Calculated properties

| formula | space group | case | method | result |
|---|---|---|---|---|
| Mo5Ta | Cmmm | - | r2SCAN meta-GGA | shear modulus 118 GPa; Young's modulus 307 GPa |
| Cd7PtSb16 | I222 | (2 1 3)-oriented surface | r2SCAN+rVV10 | surface energy 0.44 J/m2 |
| AcAs | Fm-3m | - | r2SCAN+rVV10 | shear modulus 42 GPa; Young's modulus 104 GPa |
| La2Ni2Te | P-6m2 | - | r2SCAN+rVV10 | net magnetic moment 0.00 μB/atom |
| SiO2 | C2/m | N interstitial | r2SCAN meta-GGA | binding energy of one added N atom -4.70 eV; volume that one added N atom takes up -4.1 Å³; change of the cell's net moment with one N atom added 3 μB |
| Sn3Rh7 | C2/m | (1 1 -2)-oriented surface | RPBE | adsorption energy of whole H2O in RPBE -0.12 eV |
| Zn7PtO16 | R-3 | - | r2SCAN meta-GGA | density 6.34 g/cm³; energy above competing phases 342 meV/atom; cohesive energy 3.27 eV/atom |
| Co2Lu2O7 | Fd-3m | - | a learned potential, on slabs that it relaxed and DFT didn't | mean surface energy of the equilibrium shape, from slabs that a learned potential relaxed and DFT didn't 1.52 J/m²; share of the equilibrium shape on its main form of face, from slabs that a learned potential relaxed and DFT didn't 60 %; flatness of the equilibrium shape, from slabs that a learned potential relaxed and DFT didn't 1; elongation of the equilibrium shape, from slabs that a learned potential relaxed and DFT didn't 1; sphericity of the equilibrium shape, from slabs that a learned potential relaxed and DFT didn't 0.92 |
| AgGeSiP3 | Cc | - | DD-RSH-CAM with spin-orbit coupling | calculated band gap 0.50 eV |
| MnRe8Ce8Ca7H48 | F-43m | - | HSE06 hybrid DFT | calculated band gap 2.50 eV |
| YSc2Te | Cmcm | - | DFT (PBEsol) | bulk modulus 68 GPa |
| ZnKP | P63/mmc | - | r2SCAN meta-GGA | energy of the cheapest swap of two unlike atoms 3.56 eV |
| GaNd3C3 | Pmma | (2 1 0)-oriented surface | r2SCAN+D4 | work function 2.63 eV |
| Ni2SiAs | Pbca | - | r2SCAN meta-GGA | volume 13.2 Å³/atom |
| Ruddlesden–Popper TiNdNaO4 | P4/nmm | - | r2SCAN meta-GGA | shear modulus 57 GPa; Young's modulus 150 GPa |
| In8Ag8Te7Se8Cl | C2 | - | DFT (PBEsol) | volume 30.2 Å³/atom |